Compound	Symmetry	System	Method	Remark	Result
pair of neutral He and Lu atoms in vacuum	-	energies in the center-of-mass system, collision at zero impact parameter, lowest state found	scalar-relativistic PBE0	not checked against measurements	r_min at 1 eV 1.804 Å; r_min at 3 eV 1.501 Å; r_min at 10 eV 1.204 Å; r_min at 30 eV 0.932 Å; r_min at 100 eV 0.660 Å; r_min at 300 eV 0.4653 Å
monoclinic P21/c ZrO2 with 9.38% cation-site Mg doping and 4.69% of O sites vacant for charge compensation	-	stress-free, Zr29Mg3O61 SQS supercell, one configuration	PBEsol	not checked against measurements	⟨ε∞⟩ 5.03
C	Fd-3m	Ge on C's site at the intrinsic stacking fault on (111), charge 0	r2SCAN (VASP)	not checked against measurements	ΔE_seg (site adjacent to the fault plane, nearest position, negative = segregation favored) -0.506 eV; change in fault energy per 1% of sites, estimated for a dilute random solid solution -16.7 mJ/m²
cubic CsTe2O6	#227	crystal structure from r2SCAN	PBEsol	-	average carrier speed at the Fermi level 5.82 ×10⁵ m/s
AlBrCl* → AlCl* + Br* on the Al-terminated Al3Ti(110) surface	-	-	rev-vdW-DF2	this method puts whole depositions too far uphill	reaction energy at infinite separation of the adsorbed species 0.31 eV
wz-AlN with a cation-site B concentration of 4.17%	-	(0001) thin film, 0% epitaxial strain, one Al46B2N48 SQS supercell, lowest unconstrained path found for ferroelectric switching of 48 f.u.	r2SCAN+rVV10	-	volume per cation site at the transition state 20.63 Å3; c/a ratio at the transition state 1.627; calculated band gap (at the transition state) 4.50 eV
sinoite (disilicon dinitride oxide)	-	Sb_{Si} center	DD-RSH-CAM	-	minimum Sb–O interatomic distance in charge state +1 1.84 Å; displacement of Sb from the lattice site in charge state +1 0.07 Å; minimum Sb–O interatomic distance in charge state 0 1.95 Å; displacement of Sb from the lattice site in charge state 0 0.37 Å; minimum Sb–N interatomic distance in charge state -1 2.02 Å; displacement of Sb from the lattice site in charge state -1 0.58 Å
rhombohedral La2CCl	#166	crystal structure from r2SCAN	PBEsol	-	product of bulk resistivity and electron mean free path for current along a, with constant mean free path 15.9 ×10⁻¹⁶ Ω m²; ρ₀λ product along c (constant mean free path approximation) 73.2 ×10⁻¹⁶ Ω m²; resistivity-mean free path product ρλ in the constant-λ approximation (from the orientationally averaged conductivity) 21.6 ×10⁻¹⁶ Ω m²